Compound & System & Functional & Remark & s contribution to the local spin moment in the PAW sphere [electrons] & p component of the local spin magnetization in the PAW sphere [electrons] & d component of the site-projected spin magnetisation (PAW sphere) [electrons] \\
\hline
amorphous InGaZnO4 with a low mass density of 5.53 g cm⁻³ & Ga atom (neighbours O at 1.83, 1.84, 1.86 and 1.91 Å; nearest metal In at 3.02 Å; 5.27 Å from the defect) at an O vacancy holding one H (charge 0; as H on metal; the missing O was bonded to 1 In and 2 Zn; nearest metals Zn at 1.5 Å, Zn at 2.2 Å, In at 2.3 Å, Ga at 3.0 Å and Zn at 3.4 Å) & LAK on r2SCAN geometries & a learned potential made the glass; it may ionize in a larger cell; this form is never the stable one in HSE06 & 0.002 & 0.003 & 0.001 \\